First-principles data

When Os2B3 (space group Imm2) is calculated with r2SCAN meta-GGA, the ΔEf is 0.26 eV atom⁻¹.
We ran r2SCAN meta-GGA on WN (tungsten nitride) (space group P6₃/mmc) and found that its ΔEf is -0.25 eV atom⁻¹. When WN (δ, WC-type, P-6m2) is measured, the formation enthalpy is -24.5 kJ/mol (298 K).
When Ag₂CdSiSeS₃ (space group Cm) is calculated with r2SCAN meta-GGA, the modulus of rigidity is 16 GPa and the elastic modulus (E) is 45 GPa.
When La4MgSb5 (space group I4/m) is calculated with r2SCAN meta-GGA, the calculated electronic band gap is 0.00 eV.
We ran r2SCAN meta-GGA on intermetallic Ta₅Nb₇ (space group Cmmm) and found that its modulus of rigidity is 42 GPa and its elastic modulus (E) is 117 GPa.
We ran an estimate of Ce³⁺'s light (r2SCAN+U ΔSCF and a learned potential's force constants) on CaMgSiS₄ (space group Pnma) and found that its estimated Ce³⁺ Stokes shift is 0.23 eV and its predicted full width at half maximum of each of the two Ce³⁺ emission sub-bands at 300 K is 189 meV.
When a (0001) slab of TiTa₃S₆ (titanium tantalum sulfide) (space group P6₃22) (slab: large) is calculated with r2SCAN meta-GGA, the adsorption energy E_ads of H at the r2SCAN level is -0.44 eV.
When K₆MgSi₈ (potassium magnesium silicide) (space group Pa3̄) is calculated with HSE06 hybrid DFT, the volume is 34.0 Å³ per atom.
We ran r2SCAN+U on Ti₂TaO₆ (titanium tantalum oxide) (space group C2/m) and found that its modulus of rigidity is 137 GPa and its elastic modulus (E) is 347 GPa.
We ran r2SCAN meta-GGA on YHf₂B₆ (yttrium hafnium boride) (space group P6/mmm) and found that its modulus of rigidity is 221 GPa and its elastic modulus (E) is 499 GPa.
When Ba4AgGa5Se12 (space group P-4) is calculated with r2SCAN+rVV10, the calculated electronic band gap is 2.22 eV.
We ran HSE06 hybrid DFT on AgGaSi₃H₂Cl₃ (space group C2/m) (remark: or more) and found that its HSE06 hole effective mass along the heaviest direction is 50 mₑ.